DFT results

* Na₂LiInBr₂Cl₄ (P1), [100] axis strained uniaxially by +1.6%: DFT-r2SCAN longest Br–X distance (X = first-shell neighbor) 3.058 Å, mean transverse strain ε_trans -0.446 %
* CsK₂Br₃ (Immm): DFT-r2SCAN longest Br–X distance (X = first-shell neighbor) 3.589 Å
* SiH₃Br (Cmc2₁): HSE06+D3 longest Br–X distance (X = first-shell neighbor) 2.239 Å
* IBr₃ (P1̄), pressure: 2 GPa: HSE06+D3 longest Br–X distance (X = first-shell neighbor) 3.339 Å, relative change in volume ΔV/V0 -17.99 %